First-principles data

1. Rh(111) slab, initially bare, with Cl surface coverage of 16.1 atoms per square nanometre, reaction 1/2 Cl2(g) → Cl(surface), lateral cell area of 0.75 nm²: RPBE//r2SCAN+rVV10 (remark: r2SCAN+rVV10 missed its lab check; a rebuilt layer, which a real surface needn't reach; r2SCAN+rVV10's magnetism here may be an artefact) ΔE_r averaged over coverage from 0 to this value -0.75 eV, average ΔE of reaction over the coverage range from 12.1 per nm² to the present coverage -0.18 eV
2. W(110) slab, initially bare, with N surface coverage of 14.2 atoms per square nanometre, reaction 1/2 N2(g) → N(surface), lateral cell area of 0.85 nm²: r2SCAN+rVV10 (remark: this method missed its lab check; a rebuilt layer, which a real surface needn't reach) ΔE_r averaged over coverage from 0 to this value -1.51 eV, average ΔE of reaction over the coverage range from 10.6 per nm² to the present coverage -0.85 eV
3. F-adsorbed ZrN(100) (θ = 14.3 F/nm², initially adsorbate-free surface), reaction HF(g) → F(surface) + 1/2 H2(g), lateral cell area of 0.84 nm²: rev-vdW-DF2//r2SCAN+rVV10 (remark: not checked against measurements; a rebuilt layer, which a real surface needn't reach; the slab may be too thin) ΔE_r averaged over coverage from 0 to this value -1.67 eV
4. Au(100) slab, initially bare, with H surface coverage of 23.8 atoms per square nanometre, reaction 1/2 H2(g) → H(surface), lateral cell area of 1.34 nm²: RPBE//r2SCAN+rVV10 (remark: r2SCAN+rVV10 missed its lab check; a rebuilt layer, which a real surface needn't reach) ΔE_r averaged over coverage from 0 to this value 0.40 eV, average ΔE of reaction over the coverage range from 17.8 per nm² to the present coverage 0.56 eV
5. initially clean Si(111)-(2×2) adatom–rest-atom surface after adsorption of 10.4 F atoms per nm², reaction 1/2 F2(g) → F(surface), lateral cell area of 1.53 nm²: RPBE//r2SCAN+rVV10 (remark: r2SCAN+rVV10 missed its lab check on metals; a rebuilt layer, which a real surface needn't reach) ΔE_r averaged over coverage from 0 to this value -4.21 eV, average ΔE of reaction over the coverage range from 7.8 per nm² to the present coverage -4.10 eV
6. initially bare tetragonal SrTiO3(001), TiO2-ended, after replacing 2.5 O per nm² by S, reaction O(surface) + 1/2 S2(g) → S(surface) + 1/2 O2(g), lateral cell area of 1.21 nm²: rev-vdW-DF2//r2SCAN+rVV10 (remark: not checked against measurements; a rebuilt layer, which a real surface needn't reach) ΔE_r averaged over coverage from 0 to this value 1.41 eV
7. fluorinated monoclinic ZrO2(001), with 7.5 bridging F per nm², after replacing 3.7 O per nm² by 2 F each, reaction O(surface) + 2 HF(g) → 2 F(surface) + H2O(g), 1.07 nm² cell: RPBE//r2SCAN+rVV10 (remark: not checked against measurements) ΔE_r averaged over coverage from 0 to this value -1.18 eV, average ΔE of reaction over the coverage range from 2.8 per nm² to the present coverage -1.14 eV
8. initially bare Ag(100), after adsorbing 24.1 F per nm², reaction 1/2 F2(g) → F(surface), 1.33 nm² cell: RPBE//r2SCAN+rVV10 (remark: r2SCAN+rVV10 missed its lab check; a rebuilt layer, which a real surface needn't reach) ΔE_r averaged over coverage from 0 to this value -1.94 eV, average ΔE of reaction over the coverage range from 18.1 per nm² to the present coverage -1.65 eV
9. originally adsorbate-free Ge(100) with buckled dimer rows in p(2×2) order, with 12.5 N nm⁻² added by adsorption, reaction 1/2 N2(g) → N(surface), lateral cell area of 1.28 nm²: r2SCAN+rVV10 (remark: this method missed its lab check on metals; a rebuilt layer, which a real surface needn't reach) ΔE_r averaged over coverage from 0 to this value -0.01 eV, average ΔE of reaction over the coverage range from 9.4 per nm² to the present coverage -0.18 eV